Compound, Symmetry, System, Theory, Surface energy σ [J/m²]
HfGa, P-6m2, "(11-20) surface, 10.9 Å film", PET-OMat-S (machine-learned potential), 1.26
Pb2STe, C2/m, "(010) surface, 11.0 Å thick", DFT (PBEsol), 0.40